Simulation summary

Crystal; Symmetry; System; Functional; Remark; Result
manganese iron antimonide MnFeSb; P4/nmm, No. 129; -; DFT-LDA; doubtful: it includes the strain energy of another functional's geometry; energy of formation 0.10 eV/atom
cesium zinc tin sulfide Cs6ZnSnS6; Cm, No. 8; under biaxial strain of -1.2% in the (100) plane; GGA-PBEsol; -; mean electron mass 0.42 m_e
ordered Ga0.5Al0.5P; R3m, No. 160; -; MACE-MPA-0 (machine-learned potential); -; volume 20.8 Å³/atom
ordered In0.5Al0.5Sb; P-4m2, No. 115; -; GGA-PBEsol; -; volume 31.8 Å³/atom